Computed values

The nearest metal to an H on metal at an O vacancy holding one H (charge -1; with two electrons trapped on metals) in amorphous In2O3 was studied in HSE06 ΔSCF on r2SCAN geometries (remark: not checked against measurements; a learned potential made the glass; most sites may ionize in a larger cell; some sites aren't minima in HSE06; some sites include a lasting rearrangement of the glass; most sites are probably less stable than at charge +1), where its scatter (1σ) of the core-level In 3d binding-energy shift (over 9 sites where that is In) equals 0.22 eV.
The nearest metal to an H on metal at interstitial H (charge -1) in amorphous In-Ga-Zn-O (In:Ga:Zn = 1:2:1) was studied in r2SCAN ΔSCF (remark: not checked against measurements; a learned potential made the glass; some sites include a lasting rearrangement of the glass; most sites probably have a lower form), where its scatter (1σ) of the core-level In 3d binding-energy shift (over 4 sites where that is In) equals 0.32 eV.